Calculated properties

compound & symmetry & theory & result \\
\hline
Hf₃NiRhPdAl₃ & P-6, No. 174 & DFT-r2SCAN & plasma frequency 3.23 eV; rms Fermi velocity 4.80 ×10⁵ m/s; resistivity times mean free path 24.6 ×10⁻¹⁶ Ω m²; lowest plasma frequency 1.25 eV; highest plasma frequency 5.31 eV; resistivity times mean free path along best axis 9.70 ×10⁻¹⁶ Ω m² \\
Y₃Ni₂IrIn₃ & P-62m, No. 189 & DFT-r2SCAN & electrons per atom (filled shells, In 5s) 1.1; band centre from the Fermi level (filled shells, In 5s) -5.99 eV; electrons per atom (filled shells, In 5p) 2.3; band centre from the Fermi level (filled shells, In 5p) -2.60 eV \\
Sr₂RhSn₈ & P4/mmm, No. 123 & DFT-r2SCAN & width of hyperbolic range 0.00 eV; mean interband ε2 from 800 to 2500 nm 78 \\
Li₂Ni₃O₆ & P-1, No. 2 & r2SCAN+U & electron effective mass 1.50 electron masses \\
Mg₆InGa & P4/mmm, No. 123 & DFT-r2SCAN & wavelength (dip in reflectance) 520 nm; reflectance (dip in reflectance) 78 % \\
Ag₄Te₂SeS₅ & Amm2, No. 38 & r2SCAN+rVV10 & resistivity times mean free path along worst axis 246 ×10⁻¹⁶ Ω m² \\
AgCu₃Ni₄O₁₂ & Im-3, No. 204 & r2SCAN+U & electrons per atom (filled shells, O 2p) 4.9; band centre from the Fermi level (filled shells, O 2p) -3.51 eV \\
ThMgSn & I4/mmm, No. 139 & DFT-r2SCAN & interband ε2 (3 eV) 17; interband ε2 (5 eV) 9.7 \\
YPtSn & Pnma & DFT-r2SCAN & volume 21.8 Å³ per atom \\
Cs₃Rb₂I₅ & C2/m, No. 12 & r2SCAN+rVV10 & hole mass (at 19° from the normal to the bc plane) 2.7 m_e; hole mass (along b) 2.8 m_e; hole mass (at 19° from c) 3.2 m_e \\
BaSrPd4Si2 & P-6m2 & DFT-r2SCAN & unscreened plasma energy of free electrons 5.92 eV; least unscreened plasma energy over polarisations 0.91 eV; lowest plasmon 11.24 eV; plasmonic quality −ε1/ε2 at 633 nm 0.60; sunlight absorbed by an opaque piece 37 %; daylight through a 10 nm film 49 % \\
wadeite-type Rb₂ZrSi₃O₉ & - & r2SCAN shifted to the HSE06 gap & onset of direct absorption at 1 per μm 6.97 eV; calculated onset above band gap 0.31 eV; onset of direct absorption at 10 per μm 7.15 eV; direct absorption at 589 nm 0.00 per μm; efficiency of an ideal solar cell 0.5 μm thick by direct absorption 0.0 % \\